Calculated properties

At the HSE06 level, CsHgGaF6 [P312] (under +1.5% shear between [11-20] and [1-100]) shows a mean nearest-neighbour (NN) spacing of 2.078 Å, a shortest Cs–neighbor distance in the first coordination shell of 3.008 Å and a distance from Cs to its farthest first-shell neighbor of 3.035 Å.